DFT results

r2SCAN+SOC predicts that the (010) surface of orthorhombic TiTaSi4 [Amm2] (slab thickness = 5.3 Å) (remark: doubtful: it includes the strain energy of another functional's geometry) has a surface energy of 2.0 J m-2.
PBE gives Al incorporated on the Sn sublattice (Al_Sn) in tetragonal Ag6InSn [P4/mmm] (1 out of 4) a unit-cell parameter a of 4.233 Å, a lattice parameter c of 8.445 Å, an average bond length at the dopant site (12 nearest neighbors) of 2.930 Å and a per-atom volume change ΔV/V_0 of -1.425 %.
r²SCAN predicts that cubic BaSr3O4 [Pm-3m] (remark: doubtful: it includes the strain energy of another functional's geometry) has a ΔH_mix relative to BaO (Fm-3m) and SrO (Fm-3m) of 50.36 meV per atom.
r²SCAN predicts that a neutral vacancy on the Nb sublattice (V_Nb) in fluorite-type NbH2 [Fm-3m] (calculated in a cell of 24 atoms) has a density of states within about 0.4 eV of the Fermi energy of 0.373 states/eV per atom.
RPBE predicts that Co3Cu [Pm-3m] has an enthalpy of formation of 0.1 eV atom⁻¹.
HSE03 predicts that a nanosheet of Sn2Ge3S7Se3 (remark: doubtful: it includes the strain energy of another functional's geometry) has a ΔE_mix vs. isostructural 2D Sn5S7Se3 and 2D Ge5S7Se3 of 16.41 meV per atom.
LDA gives the (010) surface of monoclinic SnGeTe2 [Cm] (slab thickness = 4.3 Å) a surface energy of 0.3 J m-2.
rigid-ion Morse (force field) gives triclinic SnSiGe2O8 [P-1] a transverse elastic wave velocity in the polycrystal of 4.907 km s⁻¹ and a Debye temperature from elastic constants of 762.0 K.
PBE predicts that the (010) surface of monoclinic NaY2ScS4 [C2/m] (slab thickness = 7.7 Å) has an electron work function of 2.8 eV.
r²SCAN gives face-centered cubic K a density of states within about 0.4 eV of the Fermi energy of 0.770 states/eV per atom.
PBEsol predicts that a neutral vacancy on the Nb sublattice (V_Nb) (site 3 of 5) in triclinic TaNb5C2N4 [P1] (calculated in a cell of 24 atoms) has a density of states within about 0.4 eV of the Fermi energy of 0.348 states/eV per atom.
rev-vdW-DF2 predicts that a nanosheet of monoclinic In3Ga3S2Se4 [Cm] (2 layers thick) has an E_vac − E_CBM of 4.7 eV.